Computed values

Formula & Case & Theory & Remark & Result \\
\hline
clean TiN(100) slab & O atom (bonded to S, and to Ti of the surface) of intact adsorbed SOCl2, coverage 0.86 per nm² & r2SCAN+rVV10 & partly dissociated, with a bond stretched by over 18%; at best metastable, as a reacted form is lower & length of the O–S bond 1.55 Å; bond length between adsorbate O and surface Ti 1.96 Å; height above the topmost non-hydrogen atom of the adsorbate-free surface 2.0 Å \\
clean Cu$_2$O(111) slab & O atom (in CH3O3S; bonded to S; one of 2 alike) of reacted MeSO3H (split into CH3O3S (on Cu) and H (on O)), coverage 0.81 per nm² & r2SCAN+rVV10 & another termination may be more stable; the surface is metastable, as it has a lower form; includes a rearrangement of the slab; other products may be lower & length of the O–S bond 1.45 Å; height above the topmost non-hydrogen atom of the adsorbate-free surface 1.6 Å \\